When MgZn4CoO6 [P3m1] is calculated with PBE (remark: not the ground state), the cell volume per atom is 12.2 A^3/atom.
When SnGeO2 [P4/nmm] is calculated with LDA, the cell volume per atom is 14.9 A^3/atom.